Computed values

TiNbS6 [Pm] by rev-vdW-DF2 → crystallographic density Dx 3.80 g cm⁻³, formation energy with respect to competing phases 10 meV per atom, density of states at the Fermi energy 0.20 per eV per atom